First-principles data

* Hf8Ti2FeSb5 (space group I422): r2SCAN electrons per atom (filled shells, Hf 5d) 3.3, band centre from the Fermi level (filled shells, Hf 5d) -2.02 eV, electrons per atom (filled shells, Ti 3d) 3.0, band centre from the Fermi level (filled shells, Ti 3d) -1.29 eV, electrons per atom (filled shells, Fe 3d) 6.7, band centre from the Fermi level (filled shells, Fe 3d) -2.39 eV
* YRhCuGe2 (space group I-4m2): r2SCAN nearest neighbours (Cu–Ge) 2.44 Å, nearest neighbours (Rh–Ge) 2.44 Å, nearest neighbours (Y–Ge) 3.15 Å
* Rb2Na2TeS (space group P4mm): r2SCAN+rVV10 shifted to the HSE06 gap refractive index at 589 nm (across c) 2.05, refractive index at 589 nm (along c) 2.08
* CaFeTi2O6 (space group P42/nmc): r2SCAN+U hole mass (in the ab plane) 13 m_e, hole mass (along c) 9.7 m_e